Within r2SCAN meta-GGA, an O atom (bonded to 2 In and 1 Ga; to 3 In and 1 Ga without the defect; 2.98 Å from the defect) at an O vacancy holding one H (charge -1; as H on metal; the missing O was bonded to 3 In and 1 Ga; nearest metals Ga at 2.0 Å, In at 2.3 Å, In at 2.3 Å, In at 2.4 Å and Ga at 2.8 Å) in non-crystalline In–Ga–Zn oxide with [In]:[Ga]:[Zn] = 2:3:1 (remark: such values missed their lab check; a learned potential made the glass; it may ionize in a larger cell; metals trap two of the electrons, and in HSE06 such forms are almost never as stable as charge +1; includes a lasting rearrangement of the glass) is found to have a quadrupole coupling C_Q of ¹⁷O of 5.07 MHz and a field-gradient asymmetry η of 0.52. Within r2SCAN meta-GGA, an O atom (neighbours Ga at 1.82 Å (which has 4 O), Ga at 1.84 Å (4 O), Zn at 2.08 Å (4 O); 2.6 Å from the defect) at an O vacancy with one H 2.5 Å away (charge -1; as H on metal; the missing O was bonded to 1 Ga and 2 Zn; the metals nearest to the vacant site are Ga at 1.6 Å, Zn at 1.7 Å, Zn at 2.2 Å, Ga at 2.9 Å and Ga at 3.3 Å) in amorphous Ga-Zn oxide (Ga:Zn = 1:1) (remark: such values missed their lab check; a learned potential made the glass; metals trap two of the electrons) is found to have a quadrupole coupling C_Q of ¹⁷O of 5.68 MHz and a field-gradient asymmetry η of 0.14.